Computed values

According to r2SCAN meta-GGA, fcc Ir Σ5 (210)[001] symmetric tilt grain boundary with Co segregant (substitutional (Ir replaced), solute loading 3.03 atoms per nm²) has a shortest Co-Ir distance of 2.35 Å, a Bader charge of the Co solute of 0.56 e, an expansion normal to the boundary, relative to the clean one of -0.12 Å and a magnetic moment of the Co solute of 1.97 μB.